Calculations on an In atom (neighbours O at 2.07, 2.07, 2.11, 2.12 and 2.32 Å; nearest metal Zn at 2.96 Å; 5.73 Å from the defect) at an O vacancy holding one H (charge 0; as H on metal; the missing O was bonded to 2 In and 2 Zn; nearest metals In at 2.1 Å, Zn at 2.4 Å, In at 2.4 Å, Zn at 2.6 Å and Ga at 4.1 Å) in amorphous InGaZnO4 of low density (5.24 g/cm³) with HSE06 on r²SCAN geometries (remark: a learned potential made the glass; this form is never the stable one in HSE06) yield a net s spin on the atom (in its PAW sphere) of 0.003 electrons, a net p spin on the atom (in its PAW sphere) of 0.001 electrons and a net d spin on the atom (in its PAW sphere) of 0.001 electrons.